## reaction CH₃CH₂OH* → CH₃CHOH* + H* on Mo(110) with 1.1 toluene per nm² preadsorbed, periodic surface cell of 1.75 square nanometres
optB88-vdW//rev-vdW-DF2 results
remark: the same calculation in rev-vdW-DF2 missed its lab check on clean surfaces' barriers; any barrier to entering the layer is left out
E_TS − E(gas-phase reactant): -0.14 eV

## reaction Ru(C2H5)Cp(CO)2* → Ru(CH3CH)Cp(CO)2* + H* on Ru(0001) precovered with 10.1 O per nm², periodic surface cell of 1.59 square nanometres
rev-vdW-DF2 results
remark: this method missed its lab check on clean surfaces' barriers; the barrier may be too high, as the path starts above the reactants' lowest state; any barrier to entering the layer is left out
E_TS − E(gas-phase reactant): 0.02 eV